Computed values

[rev-vdW-DF2] OCHNCO adsorbed on Cu(111): shortest bond from adsorbate C to surface Cu = 1.98 Å, shortest bond from adsorbate N to surface Cu = 2.08 Å, shortest bond from adsorbate O to surface Cu = 2.11 Å, longest O-C bond length within the adsorbate = 1.25 Å, longest C-N bond length within the adsorbate = 1.42 Å, C-H bond length within the adsorbate = 1.10 Å